Computed values

* IrFe$_2$CrTi$_4$ (R3m, No. 160): PBE E$_{form}$ -0.47 eV atom⁻¹
* guanajuatite (Bi$_2$Se$_3$): PBE directionally averaged hole effective mass (harmonic mean) 0.597 m0; vs measured: Bi2Se3 (R-3m): hole mass 0.12 m_e